trigonal Cs$_2$Sc$_9$Te$_{12}$ in No. 162 | r²SCAN | E$_{surf}$ for the lowest-energy termination of the most easily formed face: 0.21 J m⁻²
BaIrAl4Si2 in P4/mmm | r²SCAN | E$_{surf}$ for the lowest-energy termination of the most easily formed face: 0.35 J m⁻² | work function of the most stable termination of the lowest-energy surface: 2.04 eV